Simulation summary

ordered Sn0.5Ge0.25Si0.25 (R3m) by HSE06 => calculated VBM–CBM gap 0.55 eV
CoNiSi2 (100) surface (Pmn21), film 4.7 angstroms in thickness by LDA => calculated VBM–CBM gap 0.00 eV
Rb5H4Cl (I4/mmm), (001) surface, 6.2 Å film by HSE06@PBE => calculated VBM–CBM gap 3.66 eV
ordered Ge0.5Si0.5O2 (110) surface (C2221), film 5.1 angstroms in thickness by PBE => calculated VBM–CBM gap 4.17 eV